Simulation summary

Task: estimate the DFT-r2SCAN result for a (2 1 2)-oriented surface of MnAl2Si (#102) (ISPIN = 1) (remark: may be polar).
Answer: surface formation energy 1.77 J m⁻²